DFT results

formula, case, method, remark, result
association complex formed by NbCl5 and AlH(CH3)2 in the gas phase before they exchange ligands to yield NbHCl4 and Al(CH3)2Cl, spin singlet, ωB97X-D3(BJ), -, niobium–chlorine distance for the bond that the reaction cleaves 2.57 Å; MBO of the Nb–Cl bond that breaks in the reaction 0.58; aluminum–hydrogen distance for the bond that the reaction cleaves 1.58 Å; MBO of the Al–H bond that breaks in the reaction 0.97; r(Nb–H) for the bond made in the reaction 4.04 Å; Mayer bond order of the Nb–H bond formed in the reaction 0.00
an intermediate of the gas-phase ligand exchange Nb(CH3)3Cl2 + BH3 → NbH(CH3)3Cl + BH2Cl, "singlet, with both the old and the new bonds", ωB97X-D3(BJ), -, niobium–chlorine distance for the bond that the reaction cleaves 2.69 Å; MBO of the Nb–Cl bond that breaks in the reaction 0.39; boron–hydrogen distance for the bond that the reaction cleaves 1.26 Å; MBO of the B–H bond that breaks in the reaction 0.68; r(Nb–H) for the bond made in the reaction 2.01 Å; Mayer bond order of the Nb–H bond formed in the reaction 0.27
intermediate formed when NbCl5 undergoes gas-phase ligand exchange with AlI3 to yield NbCl4I and AlClI2, "singlet spin state, old bonds retained alongside the new", ωB97X-D3(BJ), -, niobium–chlorine distance for the bond that the reaction cleaves 2.60 Å; MBO of the Nb–Cl bond that breaks in the reaction 0.56; aluminum–iodine distance for the bond that the reaction cleaves 2.58 Å; MBO of the Al–I bond that breaks in the reaction 0.70; r(Nb–I) for the bond made in the reaction 2.88 Å; Mayer bond order of the Nb–I bond formed in the reaction 0.71
"protolysis transition state (NbCl5 + CH3CH(CH3)OH → Nb(CH3CH(CH3)O)Cl4 + HCl, gas phase)", reaction path with spin multiplicity 1, ωB97X-D3(BJ), -, r(Nb–Cl) for the bond being broken 2.73 Å; MBO of the breaking Nb–Cl bond 0.52; r(H–O) for the bond being broken 1.35 Å; MBO of the breaking H–O bond 0.26; forming Nb–O bond length 1.98 Å; Mayer bond order of the forming Nb-O bond 0.74
transition state of the gas-phase ligand metathesis of NbCl5 with Al(CH3)3 yielding Nb(CH3)Cl4 and Al(CH3)2Cl, step 2 of the 2-step singlet mechanism, ωB97X-D3(BJ), -, niobium–chlorine distance for the bond that the reaction cleaves 2.78 Å; MBO of the Nb–Cl bond that breaks in the reaction 0.40; aluminum–carbon distance for the bond that the reaction cleaves 2.90 Å; MBO of the Al–C bond that breaks in the reaction 0.10; r(Nb–C) for the bond made in the reaction 2.19 Å; Mayer bond order of the Nb–C bond formed in the reaction 1.06
gas-phase ligand exchange via proton transfer NbCl5 + (CH3)3CNH2 → Nb((CH3)3CNH)Cl4 + HCl, -, ωB97X-D3(BJ), -, "bond length r(Nb–Cl) (reactant 1, reacting bond) 2.30 Å; Mayer bond order in reactant 1 of the Nb–Cl bond involved in the reaction 1.13; Hirshfeld charge of Nb in the first reactant 0.74 e; length of the hydrogen–nitrogen bond that reacts in the second reactant 1.02 Å; Mayer bond order of the reacting H-N bond in the second reactant 0.99"
association complex formed by Nb(CH3)3Cl2 and BH3 in the gas phase before they exchange ligands to yield NbH(CH3)3Cl and BH2Cl, spin singlet, ωB97X-D3(BJ), -, niobium–chlorine distance for the bond that the reaction cleaves 2.29 Å; MBO of the Nb–Cl bond that breaks in the reaction 1.11; boron–hydrogen distance for the bond that the reaction cleaves 1.29 Å; MBO of the B–H bond that breaks in the reaction 0.58; r(Nb–H) for the bond made in the reaction 1.93 Å; Mayer bond order of the Nb–H bond formed in the reaction 0.35
the transition state of the gas-phase protolysis NbCl5 + HN(CH3)2 → Nb(N(CH3)2)Cl4 + HCl, singlet path, ωB97X-D3(BJ), -, r(Nb–Cl) for the bond being broken 2.79 Å; MBO of the breaking Nb–Cl bond 0.47; r(H–N) for the bond being broken 1.56 Å; MBO of the breaking H–N bond 0.16; forming Nb–N bond length 2.04 Å; Mayer bond order of the forming Nb-N bond 0.85
gaseous NbCl3⁺, "doublet, cation of: niobium trichloride", ωB97X-D3(BJ), -, r(Nb-Cl) (center to ligand) 2.190 Å; angle Cl-Nb-Cl 118 degrees
vapor-phase SiH2 insertion into a bond of Nb(CH3)3Cl2 producing Nb(SiH2Cl)(CH3)3Cl, -, ωB97X-D3(BJ), the bond is only partly broken in the product, "r_Nb–Cl (broken bond, product geometry) 2.80 Å; residual Nb···Cl Mayer bond order in the product after cleavage of that bond 0.36; d(Nb–Si) of the new bond in the product 2.49 Å; Nb-Si Mayer BO (bond formed, product) 0.96; d(Si–Cl) of the new bond in the product 2.12 Å; Si-Cl Mayer BO (bond formed, product) 0.90"